A Ga atom (bonded to 4 O; 3.35 Å from the defect) at an O vacancy holding one H (charge -1; as H on metal; the missing O was bonded to 2 In, 1 Ga and 1 Zn; nearest metals In at 1.3 Å, In at 2.1 Å, Ga at 2.3 Å, Zn at 2.7 Å and Ga at 3.4 Å) in InGaZnO4 quenched into the amorphous state at 3 K ps⁻¹ was studied in LAK on r2SCAN geometries (remark: such values missed their lab check; a learned potential made the glass; metals trap two of the electrons, and in HSE06 such forms are almost never as stable as charge +1), where its ⁷¹Ga quadrupolar coupling constant C_Q equals -21.0 MHz.